First-principles data

At the r²SCAN level, an In atom (bonded to 5 O; 3.97 Å from the defect) at an O vacancy holding one H (charge -1; as H on metal; the missing O was bonded to 1 In, 1 Ga and 2 Zn; nearest metals Ga at 1.7 Å, Zn at 1.9 Å, Zn at 1.9 Å, In at 2.6 Å and Ga at 3.2 Å) in amorphous oxide with a metal composition of In:Ga:Zn = 4:2:3 (remark: such values missed their lab check, which had only other elements; a learned potential made the glass; metals trap two of the electrons, and in HSE06 such forms are almost never as stable as charge +1; the sign means little, as η is near 1) shows a ¹¹⁵In quadrupole coupling C_Q (eQV_zz/h) of -163 MHz and an asymmetry parameter of the nuclear quadrupole interaction of 0.95.
According to r2SCAN+rVV10, the reaction La-O + NH3 → La-NH2 + H-O of one molecule with one La-O bond in amorphous-phase La2Si2O7 (post-reaction structure, one 2.36 Å bond selected for a low transition state, 7 O on the attacked La, 3 La on the leaving O, angles to that bond at O of 109° and 110°) (remark: a learned potential made the glass; other bonds change too; the attacked bond doesn't fully break) has a La–O distance (attacked atom to leaving atom) of 2.66 angstrom, a La–N distance (attacked atom to the molecule's N) of 2.54 angstrom, a N(molecule)–H(transferred) distance of 2.88 angstrom and a distance between the leaving-group oxygen and the transferring hydrogen of 0.98 angstrom.